First-principles data

Zn$_{3}$GeO$_{4}$ in R3m, (0001) plane strained biaxially by +1.5%, remaining dimensions unchanged | DFT (LDA) (remark: doubtful: the gap is so narrow that the bands may be crossed or inverted) | calculated band gap 0.07 eV